| Compound | Space group | Functional | Energy of mixing from ZnInAsSe and MgInAsSe in the R3m structure [meV/atom] |
|---|---|---|---|
| MgZn3In4As4Se4 | R3m, No. 160 | SOGGA | 1.960 |